| compound | space group | case | method | remark | first plasmon energy Ep (best-conducting or mean polarisation) [eV] |
|---|---|---|---|---|---|
| hexagonal C3GaTa4 | P63/mmc, #194 | wavelength: 633, thickness: 10 | r2SCAN, for the best-conducting or the mean polarisation | above a zero of ε1 at 0.94 eV that is too damped to count | 22.52 |